{"formula": "Sc2Ti3Si4", "sg": "Pnma, No. 62", "xc": "LDA", "theoretical energy band gap [eV]": 0.00}